| formula | space group | functional | n(Sn 5s) per atom summed over filled states | occupied Sn 5s band center relative to the Fermi level [eV] | n(Sn 5p) per atom summed over filled states | n(Sb 5s) per atom summed over filled states | occupied Sb 5s band center relative to the Fermi level [eV] | n(Sb 5p) per atom summed over filled states |
|---|---|---|---|---|---|---|---|---|
| Sn4SbAsSe2 | P2/m | r2SCAN+rVV10 | 1.7 | -6.39 | 2.0 | 1.6 | -9.38 | 3.5 |